{"formula": "HfSb2", "sg": "P4/nmm", "xc": "GGA-PBEsol", "ab-plane electron-phonon resistivity at 300 K [μΩ cm]": 24.11, "phonon-limited electrical resistivity ρc at 300 K [μΩ cm]": 115.2, "λe-ph": 0.542, "electron mean free path at 300 K [nm]": 6.496}
{"formula": "IrRe3", "sg": "Pm-3m, no. 221", "xc": "WC", "atomic volume [A^3/atom]": 14.5}
{"formula": "Ba2LaSbO6", "sg": "R-3, no. 148", "xc": "vdW-DF", "calculated energy band gap [eV]": 3.05}
{"formula": "Cd7S5Te2", "sg": "R3m, no. 160", "xc": "GGA-PBEsol", "ΔHf [eV per atom]": -0.53}